## gamma-TiAl (P4/mmm)
MACE-MPA-0 (machine-learned potential) results
atomic volume: 16.1 Å3/atom